Simulation summary

indium zinc oxide (amorphous, 5 In per 1 Zn), nearest metal to an H on metal at interstitial H (charge -1) by HSE06 ΔSCF on r2SCAN geometries (remark: not checked against measurements; a learned potential made the glass; some sites include a lasting rearrangement of the glass; most sites probably have a lower form) -> 1σ width of the Zn 2p core-level shift (CLS) distribution for the 5 sites where that species is Zn 0.15 eV